Calculated properties

With MACE-MPA-0 (machine-learned potential), we obtain for a neutral vacant I site in CoTeI in #59 (24 atoms per supercell, pure elements as reference) (remark: doubtful: it includes the strain energy of another functional's geometry) an energy of formation of 1.68 eV.
With MACE-MPA-0 (machine-learned potential), we obtain for a neutral As-on-In antisite in La5In2As in I4/mcm (32-atom cell, from the pure elements) an energy of formation of -1.54 eV.